{"compound": "ordered WGe0.2Si1.8", "space_group": "I4mm", "method": "PBEsol", "N(E) within ~0.4 eV of EF [states/eV per atom]": 0.143, "G_Hill [GPa]": 195.1, "E_VRH [GPa]": 455.4, "single-crystal elastic constant C11 [GPa]": 435.1, "single-crystal elastic constant C12 [GPa]": 124.3, "single-crystal elastic constant C13 [GPa]": 99.71}
{"compound": "Cd3ZnMn3Sc2", "space_group": "Cm", "method": "r²SCAN", "N(E) within ~0.4 eV of EF [states/eV per atom]": 0.641}
{"compound": "SrCa2YPt", "space_group": "P2/m", "system": "W substituting for Sr, 1 in 6", "method": "PBEsol", "N(E) within ~0.4 eV of EF [states/eV per atom]": 0.930}
{"compound": "Ga2Cu9Sc", "space_group": "R-3m", "method": "GAM", "N(E) within ~0.4 eV of EF [states/eV per atom]": 0.467}
{"compound": "Nb4Mo5", "space_group": "P-3m1", "system": "W substituting for Nb (next to 8 Mo and 6 Nb), 1 in 16", "method": "r²SCAN", "N(E) within ~0.4 eV of EF [states/eV per atom]": 0.528}
{"compound": "Mg5Pd", "space_group": "P4/mmm", "system": "neutral Pd vacancy, 24-atom cell", "method": "r²SCAN", "N(E) within ~0.4 eV of EF [states/eV per atom]": 0.355}
{"compound": "tetragonal YC2", "system": "substitutional Ta on the Y site, 1/8 substitution", "method": "r²SCAN", "N(E) within ~0.4 eV of EF [states/eV per atom]": 0.249}
{"compound": "Ca5SbP2", "space_group": "Fmmm", "system": "Se substituting for P, 1 in 8", "method": "SCAN+rVV10", "N(E) within ~0.4 eV of EF [states/eV per atom]": 0.271}
{"compound": "Al6Ru5", "space_group": "C2/m", "system": "substitutional Ni on the Al site (13-fold site), 1/18 substitution", "method": "BEEF-vdW", "N(E) within ~0.4 eV of EF [states/eV per atom]": 0.813}
{"compound": "Pd7B3", "space_group": "P63mc", "system": "neutral Pd vacancy (site 3 of 3), 40-atom cell", "method": "HSE06", "N(E) within ~0.4 eV of EF [states/eV per atom]": 0.264}
{"compound": "MnCuSrSe3", "space_group": "P21/m", "method": "r²SCAN+rVV10", "N(E) within ~0.4 eV of EF [states/eV per atom]": 0.451, "electron spin polarization in an energy window around EF [%]": 75.41, "maximum site-projected spin moment [μB]": 4.160}
{"compound": "Ta4SrLi3O12", "space_group": "Im-3", "method": "r²SCAN", "N(E) within ~0.4 eV of EF [states/eV per atom]": 0.139}